First-principles data

DFT (PBEsol) predicts that ZrVGe(001) surface (#139) (film thickness 7.2 Å) has a density of states N(E) averaged over approximately EF ± 0.2 eV of 0.849 states/eV per atom.
DFT (r2SCAN) gives PtCuAl(110) surface (#216) (film thickness 4.1 Å) a density of states N(E) averaged over approximately EF ± 0.2 eV of 0.377 states/eV per atom.
DFT (r2SCAN) gives Ca₃NiIn₃Ge₂(101̄0) surface (#189) (film thickness 12.6 Å) a density of states N(E) averaged over approximately EF ± 0.2 eV of 0.514 states/eV per atom.
DFT (r2SCAN) predicts that a film with its surfaces parallel to the (100) planes of Mg₄PdAl (t ≈ 10 Å, outermost Mg atoms replaced with Cd) has a density of states N(E) averaged over approximately EF ± 0.2 eV of 0.391 states/eV per atom.
DFT (r2SCAN) predicts that the (100) surface of LaPdSn2 (Cmcm) (6.7 Å film) has a density of states N(E) averaged over approximately EF ± 0.2 eV of 0.779 states/eV per atom.
r2SCAN+SOC gives Mg₂Rh₂Si(100) surface (#127) (film thickness 9.1 Å) a density of states N(E) averaged over approximately EF ± 0.2 eV of 0.515 states/eV per atom.
DFT (r2SCAN) gives ScAl₂Si(100) surface (#119) (film thickness 7.7 Å) a density of states N(E) averaged over approximately EF ± 0.2 eV of 0.491 states/eV per atom.
hybrid DFT (HSE06) predicts that the (10-10) surface of Sc3IrO (R-3c) (5.3 Å film) has a density of states N(E) averaged over approximately EF ± 0.2 eV of 0.499 states/eV per atom.
TASK predicts that Ca₂LaN₂(112̄0) surface (#166) (film thickness 5.5 Å) has a density of states N(E) averaged over approximately EF ± 0.2 eV of 0.277 states/eV per atom.
hybrid DFT (HSE06) predicts that Mg₄In₂N(110) surface (#141) (film thickness 7.7 Å) (remark: doubtful) has a density of states N(E) averaged over approximately EF ± 0.2 eV of 0.342 states/eV per atom.
optB88-vdW gives CoPtNi₂(100) surface (#139) (film thickness 5.4 Å) (remark: doubtful) a density of states N(E) averaged over approximately EF ± 0.2 eV of 1.470 states/eV per atom.
hybrid DFT (HSE06) predicts that Mg₄Rh₅Ge(110) surface (#123) (film thickness 6.5 Å) has a density of states N(E) averaged over approximately EF ± 0.2 eV of 0.575 states/eV per atom.
WC predicts that a (010) film of La6AgIn5 (about 8 Å thick ({110} on the underlying cubic axes), with Ga for the outermost In) has a density of states N(E) averaged over approximately EF ± 0.2 eV of 1.177 states/eV per atom.
HISS gives Mn₅Rh(101̄0) surface (#189) (film thickness 11.3 Å) a density of states N(E) averaged over approximately EF ± 0.2 eV of 0.588 states/eV per atom.
r2SCAN+SOC predicts that the (100) surface of Mg3Rh2Zn4 (C2/m) (16.6 Å film) has a density of states N(E) averaged over approximately EF ± 0.2 eV of 0.323 states/eV per atom.
AM05 gives Mn₃B₂(101) surface (#127) (film thickness 7.7 Å) a density of states N(E) averaged over approximately EF ± 0.2 eV of 0.933 states/eV per atom, a spin polarization near EF of 13.29 % and a maximum spin magnetic moment on a single atom of 3.190 μ_B.